Calculated properties

Calculations on AlGe6O16V (space group #47) with r2SCAN+rVV10 yield a bulk modulus B of 252 GPa.